Calculated properties

Compound & Space group & Case & Functional & Remark & Result \\
\hline
YbPd$_{2}$Si & Pnma, orthorhombic & - & DFT-r2SCAN & - & formation energy per atom -0.93 eV atom⁻¹ \\
MnNiCu$_{2}$ & I4/mmm, tetragonal & vanadium-on-manganese substitution, substitution level 1/9 & DFT-PBEsol & - & energy of substitution 0.06 eV \\
Mg$_{2}$Pb$_{2}$SnS$_{5}$ (11-20) & R3m, rhombohedral & slab thickness = 7.9 Å & DFT-r2SCAN & doubtful: the cells may differ in a second way, such as a distortion that only some of them made, so their differences needn't come from the stated change & surface energy σ 0.28 J m-2 \\
Sr$_{2}$AgAl (010) & P2$_{1}$/m, monoclinic & slab thickness = 9.3 Å & r2SCAN+D3(BJ)-ATM & - & work function φ 2.82 eV \\
KAgF3 & Pnma & - & r2SCAN+SOC & - & mean density of states in a window of roughly ±0.4 eV centred on E$_{F}$ 0.288 states/eV per atom \\
Ti$_{3}$Se$_{5}$Te & P31m, trigonal & - & rev-vdW-DF2 & - & mean density of states in a window of roughly ±0.4 eV centred on E$_{F}$ 0.430 states/eV per atom \\
TlInBr3 & R3 & Cd substituting for In (site 2 of 2), 1 in 6 & DFT-PBEsol & doubtful: the moment doesn't fit the electron count, so bands are partly filled on this k-mesh & total spin moment per cell 0.556 Bohr magnetons; largest single-site spin moment (m$_{max}$) 0.117 Bohr magnetons \\
AgCo$_{2}$NiF$_{8}$ (100) & Cmmm, orthorhombic & slab thickness = 9.9 Å & LDA+U & not the ground state; doubtful: it includes the strain energy of another functional's geometry & surface energy σ 0.97 J m-2 \\
Sc5AuCu4 & P4/mmm & - & DFT-PBEsol & - & elastic constant C$_{33}$ 142.9 GPa; elastic constant C$_{44}$ 54.18 GPa; ν$_{H}$ 0.310; aggregate compressional wave velocity V$_{P}$ 4.929 km s⁻¹; transverse wave speed c$_{T}$ in a polycrystalline solid 2.584 km s⁻¹; elastic Debye temperature θ$_{D}$ 334.5 K \\
Nb3GaC2 & P63/mmc & Si substituting for Ga, 1 in 8 & DFT-HSE06 & - & energy of substitution 0.26 eV \\
Al2GaPAs2 & Imm2 & (010) surface, 17.8 Å film & DFT-r2SCAN & - & calculated minimum direct band gap 1.930 eV \\
MoSSe & R3m & - & r2SCAN+D3(BJ) & - & effective mass of electrons 0.66 m₀ \\